DFT results

crystal; space group; theory; density of states within about 0.2 eV of the Fermi level [states/eV per atom]
Ga4PAsSb2; R3m; r2SCAN; 0.021